First-principles data

Ce2IrRh5B2 (I4/mmm, tetragonal)
functional: MACE-MPA-0 (machine-learned potential)
remark: without LO-TO splitting
top zone-centre optical mode: 593 1/cm

NbNi6Ge6 (P6/mmm, hexagonal)
functional: DFT (r2SCAN)
remark: without LO-TO splitting
top zone-centre optical mode: 354 1/cm

RbScTe2 (P63/mmc, hexagonal)
functional: DFT (r2SCAN)
remark: without LO-TO splitting
top zone-centre optical mode: 248 1/cm

CeFe2Al3 (P6/mmm, hexagonal)
functional: SevenNet-0 (machine-learned potential)
remark: not the ground state; without LO-TO splitting
top zone-centre optical mode: 480 1/cm

Co2Pt3Ni2 (I4mm, tetragonal)
functional: DFT-PBEsol
remark: without LO-TO splitting
top zone-centre optical mode: 263 1/cm

H-type La2Si2O7 (P-1), +1.6% uniaxial strain along [010], other dimensions held
functional: DFT-PBEsol
remark: without LO-TO splitting
top zone-centre optical mode: 997 1/cm

LuCu3P2 (P-3m1)
functional: DFT-PBEsol
remark: without LO-TO splitting
top zone-centre optical mode: 318 1/cm

Fe2Mn (Immm, orthorhombic)
functional: MEAM (force field)
remark: not the ground state; without LO-TO splitting
top zone-centre optical mode: 225 1/cm

Rh7Cd (Fm-3m, cubic)
functional: PET-OMat-S (machine-learned potential)
remark: without LO-TO splitting
top zone-centre optical mode: 246 1/cm

Ba2ZnSeO6 (Fm-3m, cubic)
functional: vdW-DF3-opt2
remark: without LO-TO splitting
top zone-centre optical mode: 582 1/cm

C3H6N8O6 (P-1, triclinic), at a pressure of 2 GPa
functional: rVV10
remark: doubtful: the cell isn't fully relaxed; without LO-TO splitting
top zone-centre optical mode: 3454 1/cm

Pb3Nb2HfO9 (P-3m1, trigonal)
functional: MACE-MPA-0 (machine-learned potential)
remark: without LO-TO splitting
top zone-centre optical mode: 642 1/cm